Q: What does r²SCAN give for an O atom (bonded to 2 In and 1 Ga; 3.08 Å from the defect) at an O vacancy (charge 0; the missing O was bonded to 2 In, 1 Ga and 1 Zn; nearest metals Ga at 1.6 Å, In at 1.9 Å, Zn at 2.0 Å, In at 2.3 Å and In at 3.6 Å) in amorphous InGaZnO4 generated with a cooling rate of 270 K/ps (remark: not checked against measurements; a learned potential made the glass; with the core hole its sign may differ)?
A: The initial-state O 1s core-level binding energy shift relative to the O average in the defect-free film is -0.14 eV and the ΔEB(O 1s, initial state) with respect to the same site in the defect-free cell is 0.13 eV.